## single-silanol-terminated (101) surface of α-cristobalite SiO2 with a hydroxyl density of 4.9 nm⁻², etch step (*O)3SiF + CF4(g) → (*O)2SiF2 + *OCF3 (CF4 breaking the Si-O back bond), simulation cell of 1.63 nm²
r2SCAN+rVV10 results
remark: this method missed its lab check on barriers
activation barrier (from the adsorbed state): 3.33 eV
transition-state energy (relative to the separated reactants): 3.09 eV
reverse barrier: 2.81 eV
overall barrier (largest rise from any state to a later one): 3.33 eV

## MoSi2 (I4/mmm, No. 139), unsupported (110) film with a thickness of 1.81 nm, made, thickness: 8 atomic layers, top-side adsorbate: ordered H at 5.6 atoms/nm², temperature: 300 K, transport direction: [1-1-1]
RPBE on rescaled r2SCAN geometries results
remark: not checked against measurements
ballistic conductance per width: 5.63 G₀/nm
ballistic conductance per cross-sectional area: 0.239 ×10¹⁵ S/m²
ratio to the bulk's ballistic conductance per area: 1.64
ratio to the bulk's conductivity (at the same constant relaxation time): 1.18
ratio to the clean film's ballistic conductance (along the same crystal direction): 0.821

## first transition state for Sc-N bond cleavage by F⁻ in the ScN cluster model Sc(OH)2(H2O)-NHSc(OH)2(H2O) in water, 3 further explicit waters, etchant at 1 mol/L, a path on which the metal first binds the new group; at this point: Sc-F forms
ωB97M-V/SMD//B3LYP-D4 results
Sc-N Wiberg bond order (bond to the leaving group): 0.49
intrinsic atomic orbital charge on the central Sc: 1.40 e
intrinsic atomic orbital charge on the leaving N: -1.03 e
Sc-F Wiberg bond order (forming bond): 0.07

## reaction CuCl* → Cu* + Cl* on Al-terminated θ-CuAl2(001) precovered with 4.1 CH3 per nm², in-plane cell area 1.46 nm²
harmonic transition-state theory on optB88-vdW//rev-vdW-DF2 results
remark: the same calculation in rev-vdW-DF2 missed its lab check on clean surfaces' barriers; the surface itself rearranges; no saddle, as the path falls straight to the products
log10 of the reaction probability per collision from the gas (300 °C, if the layer doesn't block it): 0.0

## single Ru atom adsorbed on the Cu(100) surface at 1/4 ML O coverage
RPBE results
remark: not checked against measurements; a lower site may have been missed; the adatom is metastable, as it's lower once it enters or rearranges the surface; it may sink or react before it hops; functionals disagree on its spin; the added element's arrangement is assumed
hopping diffusion barrier in the easiest direction: 0.657 eV

## gas-phase ion-pair formation e⁻ + c-C4H6F2 → C4H5F2⁺ (SMILES FC1(F)[CH]CC1) (rearranged) + H⁻ + e⁻, parent molecule: 1,1-difluorocyclobutane
PBE0-D3(BJ)//ωB97X-D3(BJ) results
remark: not checked against measurements
thermochemical threshold energy at 0 K: 10.65 eV

## aqueous ligand exchange [MoCl(H2O)5]²⁺ + Cl⁻ → [MoCl2(H2O)4]⁺ + H2O
ωB97M-V/SMD//B3LYP-D4 with 12 explicit outer waters results
remark: this method missed its lab check; the method's mean absolute error on like measurements is 1.8 log units
log10 of the binding constant at 25 °C: 0.4
standard Gibbs energy of reaction at 25 °C: -2.0 kJ/mol

## substrate-free ultrathin HfO2 film (polar orthorhombic Pmn21 parent phase, (110) orientation, 5 cation layers), 3.4 × 5.1 × 3.8 Å cell setting, +3% equibiaxial strain, adsorbate-free
one-shot HSE06 on r2SCAN+rVV10 orbitals and geometries results
remark: not checked against measurements
surface energy (mean of both faces, relative to the equally strained crystal): 1.36 J/m²
energy relative to the bulk monoclinic (P21/c) phase without strain: 622.5 meV per cation
energy of the equally strained crystal that it was cut from relative to the bulk monoclinic (P21/c) phase without strain: 201.3 meV per cation

## OH⁻ + Cr DEA channel of gaseous Cr(OH)
B2GP-PLYP-D3(BJ)//ωB97X-D3(BJ) results
remark: not checked against measurements
thermochemical threshold energy at 0 K: 1.81 eV

## amorphous In-Ga-Zn oxide (In:Ga:Zn = 3:1:1), In atom (bonded to 5 O; to 6 O without the defect; 2.45 Å from the defect) at an O vacancy holding two H (charge +2; as one H on metal and a hydroxyl; the missing O was bonded to 2 In and 2 Zn; nearest metals In at 2.0 Å, Zn at 2.2 Å, In at 2.4 Å, Zn at 2.7 Å and Zn at 3.1 Å)
LAK on r2SCAN geometries results
remark: such values missed their lab check, which had only other elements; a learned potential made the glass
quadrupole coupling C_Q of ¹¹⁵In: 294 MHz

## gas-phase reaction B(OEt)3 → BH(OEt)2 + MeCHO
transition-state theory on PBE0-D3(BJ) results
remark: not checked against measurements
log10 of the high-pressure rate constant in s⁻¹ (200 °C): -17.2
log10 of the high-pressure rate constant in s⁻¹ (300 °C): -11.7
log10 of the high-pressure rate constant in s⁻¹ (400 °C): -7.9

## GaN, Fe_Ga, net charge: +1, number of unpaired electrons: 4
hybrid DFT (HSE06) results
remark: its small supercell probably lowers the symmetry; from a small supercell, whose images affect the defect strongly
on-site force constant of Fe (softest direction): 17.1 eV/Å²
on-site force constant of Fe (intermediate direction): 18.9 eV/Å²
on-site force constant of Fe (stiffest direction): 20.4 eV/Å²